DFT results

Cu [Fm-3m], Se substituting for Cu at the unstable stacking fault for 1/2[1-10] slip on (110) | r2SCAN | QTAIM charge of Se in the site adjacent to the fault plane: -0.54 e | nearest-neighbour distance of Se at the site closest to the fault plane: 2.393 Å | Bader charge of Se far from the fault: -0.53 e | Se nearest-neighbour distance far from the fault plane: 2.589 Å | V_rel (far from the fault): 7.5 Å³
diamond-cubic Ge [Fd-3m], selenium at a substitutional site, at the measured lattice, charge +2, atom: Se with 4 Ge at 2.59 to 2.60 Å, part of the defect | r2SCAN | Se Bader charge q (ground state): -0.58 e
WSi2 [I4/mmm], Se on Si's site at the stacking fault on (110), with a shift of 1/4[1-11] | r2SCAN | QTAIM charge of Se in the site adjacent to the fault plane: -0.68 e | nearest-neighbour distance of Se at the site closest to the fault plane: 2.599 Å | Bader charge of Se far from the fault: -0.67 e | Se nearest-neighbour distance far from the fault plane: 2.609 Å | V_rel (far from the fault): 4.8 Å³